Computed values

At the DFT-PBEsol level, Zn3SSe2 [No. 119] (remark: doubtful) shows a lattice contribution to the c-axis thermal conductivity at 300 K of 14.25 W m-1 K-1.